formula, space group, system, theory, remark, result
hexagonal SiC (10-10) surface, #194, 5.0 Å film, DFT (PBEsol), -, electronic density of states near the Fermi level (within about 0.2 eV) 0.174 states/eV per atom
rhombohedral NiCoGeSi3 (11-20) surface, #160, 3.8 Å film, DFT (PBEsol), -, electronic density of states near the Fermi level (within about 0.2 eV) 0.514 states/eV per atom
tetragonal NiPdGe (001) surface, #129, 18.9 Å film, r2SCAN meta-GGA, -, electronic density of states near the Fermi level (within about 0.2 eV) 0.172 states/eV per atom
orthorhombic PtCoGeSi, #26, -, DFT (PBEsol), -, electronic density of states near the Fermi level (within about 0.2 eV) 0.241 states/eV per atom
trigonal Ge3C, #156, -, DFT (PBE), -, electronic density of states near the Fermi level (within about 0.2 eV) 0.193 states/eV per atom; ⟨vF⟩ 4.706 10⁵ m/s
tetragonal SnCuO2, #99, "sheet, 2 layers", r2SCAN meta-GGA, -, electronic density of states near the Fermi level (within about 0.2 eV) 0.229 states/eV per atom
NiPS3, C2/m, "sheet, 2 layers", PBE+D3(BJ), not the ground state, electronic density of states near the Fermi level (within about 0.2 eV) 0.246 states/eV per atom; degree of spin polarisation around EF -3.22 %; largest on-site spin moment 1.233 μ_B
orthorhombic ScGe (001) surface, #63, 11.2 Å film, DFT-LDA, -, electronic density of states near the Fermi level (within about 0.2 eV) 0.556 states/eV per atom
TiWSi4, Amm2, "(010) surface, 10.0 Å film", r2SCAN meta-GGA, -, electronic density of states near the Fermi level (within about 0.2 eV) 0.524 states/eV per atom
ThCr2Si2-type BaRu2As2, I4/mmm, -, r2SCAN meta-GGA, -, electronic density of states near the Fermi level (within about 0.2 eV) 0.328 states/eV per atom
monoclinic W3Ge2Si4 (010) surface, #12, 9.1 Å film, SCAN, -, electronic density of states near the Fermi level (within about 0.2 eV) 0.505 states/eV per atom
tetragonal BiIn (100) surface, #129, 12.4 Å film, DFT (PBEsol), doubtful, electronic density of states near the Fermi level (within about 0.2 eV) 0.570 states/eV per atom
WGeSi, -, "(100) film, about 8 Å thick, with C for the outermost Ge", DFT (PBE), -, electronic density of states near the Fermi level (within about 0.2 eV) 0.492 states/eV per atom
orthorhombic SnCuMn2 (100) surface, #40, 6.4 Å film, DFT-LDA, -, electronic density of states near the Fermi level (within about 0.2 eV) 0.817 states/eV per atom; degree of spin polarisation around EF -27.21 %; largest on-site spin moment 3.758 μ_B
monoclinic SnTaTe4, #10, "sheet, 1 layer", rVV10, doubtful, electronic density of states near the Fermi level (within about 0.2 eV) 0.344 states/eV per atom
2H-NbSe2, #194, "sheet, 2 layers", LDA (VWN), -, electronic density of states near the Fermi level (within about 0.2 eV) 0.911 states/eV per atom